Calculated properties

Sc4As3Se(10-10) in P-6m2, #187 | the study of adsorption in BEEF-vdW (on RPBE's structures) | BEEF-vdW error estimate for E_ads(N): 0.28 eV